First-principles data

- NaCl-type TlI: r²SCAN with spin–orbit coupling spin splitting ΔEVB 0.00 meV, valence-band spin-splitting coefficient α 0.00 eV Å, spin-orbit-induced spin splitting in the conduction band 0.00 meV, spin-splitting coefficient α for conduction electrons 0.00 eV Å
- Al2Ga3Y2 [Cmcm]: r²SCAN width of the photon-energy range with hyperbolic dispersion 0.00 eV, mean interband ε″ (800–2500 nm) 35
- Al6Au12Ag [R-3]: r²SCAN mean interband ε″ (800–2500 nm) 64
- InAuBa [P-6m2]: r²SCAN Ba 5d PDOS at EF (states/eV/Ba atom) 0.49, Au 5d PDOS at EF (states/eV/Au atom) 0.080, In 5s PDOS at EF (states/eV/In atom) 0.049, In 5p PDOS at EF (states/eV/In atom) 1.05
- CsVH2Br8 [P-1]: r²SCAN+rVV10 shifted to the HSE06 gap index of refraction at 589 nm along a principal axis tilted 37° from a 2.23, refractive index at 589 nm in a direction 46° from the b axis 2.38, refractive index at 589 nm nearly normal to the ab plane 2.77
- C6H6CdINO3 [P-1]: r²SCAN+rVV10 energy separation between the two highest valence bands 0.08 eV
- Co5FeSc2B2 [P4/mbm]: r²SCAN Vzz(Sc) 2.95 ×10²¹ V/m², EFG asymmetry parameter η at the Sc site 0.80, absolute value of the nuclear quadrupole coupling constant of scandium 15.7 MHz, maximum scandium nuclear quadrupole resonance (NQR) frequency 3.13 MHz, Vzz(Fe) -0.60 ×10²¹ V/m², EFG asymmetry parameter η at the Fe site 0.00
- C10H10ClNO4 [P21/m]: r²SCAN r2SCAN band gap without spin-orbit coupling 3.18 eV